SevenNet-0 (machine-learned potential) predicts that Ta3AlC2 (space group P63/mmc) (+1.5% biaxial strain in the (10-10) plane, other dimensions held) has a strain-induced change in total energy of 8.624 meV/atom and a mean in-plane stress (negative in compression) of 6.631 GPa.
PET-OMAD-S (machine-learned potential) gives CuH<sub>2</sub>Zn (space group P4/mmm, #123) an elastic stiffness c11 of 128.0 GPa, an elastic stiffness c12 of 133.0 GPa, an elastic stiffness c13 of 53.49 GPa, an elastic stiffness c33 of 204.1 GPa and an elastic stiffness c44 of -15.53 GPa.
PBE0@PBE predicts that Ge<sub>8</sub>SSe<sub>7</sub> (space group Pm, #6) has a calculated VBM–CBM gap of 1.8 eV.
LDA+SOC gives LaPt3B (space group P6/mmm) a density of states within about 0.2 eV of the Fermi energy of 0.437 states/eV per atom.